formula & system & theory & remark & E$_{vac}$ − E$_{VBM}$ [eV] \\
\hline
BiSbTe$_3$ & atomically thin sheet, uniaxial strain of +4% parallel to the shortest primitive vector & PBEsol+D3(BJ) & - & 5.17 \\
B$_2$NSb & atomically thin sheet & DFT-LDA & - & 4.73 \\
ordered Sn$_{0.5}$Ge$_{0.5}$O$_2$ & atomically thin sheet & HSE06 hybrid DFT & - & 9.64 \\
WSSe & atomically thin sheet & SCAN & doubtful & 6.03 \\
CrOCl & atomically thin sheet, uniaxial ΔL/L$_0$ = +0.5% along the in-plane direction orthogonal to a shortest lattice vector & PBEsol+U & - & 6.90 \\
GdI3 & sheet & HSE06 hybrid DFT & - & 6.39 \\
ordered InSe$_{0.5}$S$_{0.5}$ & atomically thin sheet & LDA+SOC & doubtful & 6.20 \\
ordered AlSe$_{0.5}$S$_{0.5}$ & atomically thin sheet, in the unit cell of Ga$_2$SeS & HSE06@PBE & doubtful & 6.38 \\
HfO$_2$ & atomically thin sheet & optB88-vdW & - & 8.29 \\
Bi2Sb2STe5 & sheet & HSE06 hybrid DFT & - & 5.31 \\
SnGeBi4Se8 & sheet, +1% biaxial strain in its plane & r²SCAN+rVV10 & doubtful & 5.83 \\
Sb$_2$S$_3$ & atomically thin sheet, uniaxial strain of +0.8% parallel to the shortest primitive vector & DFT-LDA & - & 5.62 \\
ordered InTe$_{0.5}$Se$_{0.5}$ & atomically thin sheet & vdW-DF-cx & doubtful & 5.65 \\
InGa2TeSe2 & sheet, +2% uniaxial strain in its plane, at right angles to a shortest lattice vector & r2SCAN meta-GGA & doubtful & 5.46 \\
In2BrI & sheet & GGA-PBEsol & doubtful & 5.51 \\
Ge$_2$Bi$_2$Se$_5$ & atomically thin sheet, +0.5% equibiaxial in-plane strain & mTASK & - & 5.50 \\
CdBr$_2$ & atomically thin sheet, uniaxial ΔL/L$_0$ = -1% along the in-plane direction orthogonal to a shortest lattice vector & r2SCAN meta-GGA & - & 7.59 \\
SnSeTe & atomically thin sheet, +3% equibiaxial in-plane strain & SCAN & - & 5.93 \\
Mo$_2$WS$_6$ & atomically thin sheet, +4.5% equibiaxial in-plane strain & HSE06 hybrid DFT & - & 6.08 \\
ScGeBiTe4 & sheet, +1.5% biaxial strain in its plane & WC & doubtful & 5.81 \\
BiOI & atomically thin sheet & DFT-LDA & - & 6.43 \\
InSe & atomically thin sheet, uniaxial Δa/a$_0$ = +1.6% at fixed transverse dimensions, with a the shortest lattice vector & GGA-PBEsol & - & 5.96 \\
ordered Hf$_{0.25}$Zr$_{0.25}$Ti$_{0.5}$Se$_2$ & atomically thin sheet, ΔL/L$_0$ = +1% along the in-plane direction orthogonal to a shortest lattice vector, other dimensions clamped & r2SCAN meta-GGA & - & 5.69 \\
ZrSnS2Se2 & sheet & r2SCAN meta-GGA & doubtful & 6.44 \\
ordered Hf$_{0.8}$Zr$_{0.2}$Se$_2$ & atomically thin sheet, +0.75% equibiaxial in-plane strain & DFT-LDA & - & 5.89 \\
Hg6TeS3Se2 & sheet & SCAN & doubtful & 5.36 \\
PbFI & atomically thin sheet, uniaxial ΔL/L$_0$ = +2% along the in-plane direction orthogonal to a shortest lattice vector & rMS-RPBEl & - & 6.49 \\
Bi$_2$Te$_3$ & atomically thin sheet & PBEsol+D3 & - & 5.30 \\
GaB3N2P2 & sheet, -2% uniaxial strain in its plane, at right angles to a shortest lattice vector & HSEsol & doubtful: the cell may not be fully relaxed & 5.88 \\
NpSO$_5$ & atomically thin sheet & r2SCAN meta-GGA & - & 7.41 \\
Ga$_2$Si$_2$P$_3$Br$_3$ & atomically thin sheet & GGA-PBEsol & doubtful & 5.95 \\
BiOF & sheet & GGA-PBEsol & - & 6.86 \\